Calculated properties

SCAN gives GeSbTe3 (space group No. 11) (remark: doubtful) an electronic DOS in a window of about ±0.2 eV centered on the Fermi energy of 0.547 states/eV per atom.

PBEsol predicts that HfPd2Ni (space group I4/mmm) has an electronic DOS in a window of about ±0.2 eV centered on the Fermi energy of 0.559 states/eV per atom, a mean Fermi speed of 3.325 10⁵ m/s, a Poisson's ratio νH in the Hill approximation of 0.324, a longitudinal sound speed in the polycrystalline material of 4.879 km/s, a polycrystalline shear wave velocity of 2.491 km/s and an elastic-constant Debye temperature TD of 339.4 K.

PET-MAD-S 1.6 (machine-learned potential) gives SnHg3S4 (space group No. 215) (remark: without LO-TO splitting) an ω_max(Γ) of 252 cm^-1.

PBEsol gives LiAgPb2I6 (space group R3) (at 4 GPa) an average volume per atom of 32 Å³/atom.

r²SCAN predicts that Zn2CdHgS3Se (space group No. 6) (-2.4% biaxial strain in the (001) plane) has a frequency of the lowest Γ-point optical mode (negative values denote imaginary frequencies) of 20.50 cm^-1.

PET-OMAD-S (machine-learned potential) gives Tl4As3Bi (space group No. 215) an enthalpy of formation of 0.2 eV per atom.

PBEsol predicts that AgZnInS3 (space group Cm) has a computed minimum direct energy gap of 0.365 eV.

r²SCAN predicts that chalcopyrite AgInSe2 (space group No. 122) (+0.5% biaxial strain in the (110) plane) has a frequency of the lowest Γ-point optical mode (negative values denote imaginary frequencies) of 25.09 cm^-1.

HSE06 predicts that Ba5SrSSe3Te2 (space group No. 8) has a computed energy band gap of 2.5 eV.

PET-OMat-S (machine-learned potential) predicts that C54 TiGe2 (space group Fddd) (+1% biaxial strain in the (100) plane) has a frequency of the lowest Γ-point optical mode (negative values denote imaginary frequencies) of 96.00 cm^-1.

r²SCAN predicts that Gd2Cu2GeSn (space group No. 187) has a C13 of 57.15 GPa, a C33 of 90.05 GPa, a C44 of 54.52 GPa, a maximum site-projected spin moment of 7.089 μ_B, a Poisson's ratio νH in the Hill approximation of 0.253 and a longitudinal sound speed in the polycrystalline material of 4.243 km/s.

r²SCAN gives CuBi2F8 (space group No. 12) a maximum site-projected spin moment of 0.794 μ_B.

HSE06 predicts that Ti2MoAl (space group Fm-3m) (remark: doubtful: it includes the strain energy of another functional's geometry) has an enthalpy of formation of -0.4 eV per atom.

PBEsol gives Al3BP3As (space group No. 25) (-0.5% biaxial strain in the (001) plane) (remark: without LO-TO splitting) an ω_max(Γ) of 645 cm^-1.

PET-OMat-S (machine-learned potential) gives MgCd2Se3 (space group No. 9) an average volume per atom of 29 Å³/atom.

PBEsol predicts that YAgS2 (space group No. 164) has an average volume per atom of 20 Å³/atom.

In experiments on unstrained Si3N4 (amorphous), the electronic permittivity is 3.8. In experiments on unstrained Si3N4 (α, P31c), the refractive index is 2.1 (single crystal). PBEsol predicts that α-Si3N4 (+2.25% shear strain between [0001] and [11-20]) has a frequency of the lowest Γ-point optical mode (negative values denote imaginary frequencies) of 190.3 cm^-1, an average electronic part of the relative permittivity of 4.332 and a n_avg (long-wavelength limit, mean over directions) of 2.081.

PBEsol predicts that GaAlPAs (space group No. 160) has a C33 of 156.5 GPa, a C44 of 39.68 GPa, a Poisson's ratio νH in the Hill approximation of 0.257, a Vickers hardness (empirical model) of 6.798 GPa, a longitudinal sound speed in the polycrystalline material of 5.929 km/s and a polycrystalline shear wave velocity of 3.393 km/s.

PBEsol predicts that Rb4CdP2 (space group R-3m) (remark: doubtful) has an average electronic part of the relative permittivity of 5.038 and a n_avg (long-wavelength limit, mean over directions) of 2.245.

HSEsol predicts that K2ScSbTe3S (space group No. 6) (+2.4% uniaxial strain along [001], other dimensions held) has a computed minimum direct energy gap of 1.957 eV.

PET-MAD-S 1.6 (machine-learned potential) gives SrPbF4 (space group No. 166) an average volume per atom of 17 Å³/atom.

PBEsol predicts that LiLaS2 (space group No. 141) (on the lattice of LiYS2) has a computed minimum direct energy gap of 1.428 eV.

LAK gives TiRuCu2 (space group No. 123) an enthalpy of formation of -0.2 eV per atom.

AM05 gives Zr2CoRh (space group No. 123) an average volume per atom of 16 Å³/atom.

r²SCAN predicts that RbSnInBr4Cl2 (space group No. 5) (-2.4% biaxial strain in the (001) plane, other dimensions held) has a frequency of the lowest Γ-point optical mode (negative values denote imaginary frequencies) of -29.62 cm^-1, an average electronic part of the relative permittivity of 3.262 and a n_avg (long-wavelength limit, mean over directions) of 1.806.

HSE06 gives Rh2ZnB2 (space group No. 139) (remark: without LO-TO splitting) an ω_max(Γ) of 697 cm^-1.

vdW-DF gives CdSn4Te5 (space group No. 79) (remark: doubtful: so small a gap may close between the k-points) a computed energy band gap of 0.0 eV.

HSE06 gives GaPOS3 (space group P1) (remark: doubtful) an effective mass of electrons of 0.77 m_e.

HSEsol predicts that ScMo5 (space group No. 12) (+0.75% biaxial strain in the (001) plane) has a computed energy band gap of 0.0 eV.

HSE06 predicts that Rb4HCl3 (space group No. 65) (at 4 GPa) has a computed minimum direct energy gap of 5.428 eV.

HSE06 gives Ti3Mo (space group No. 63) (remark: without LO-TO splitting) an ω_max(Γ) of 269 cm^-1.

PBEsol gives Zn4TaNbN6 (space group No. 8) an effective mass of electrons of 0.73 m_e.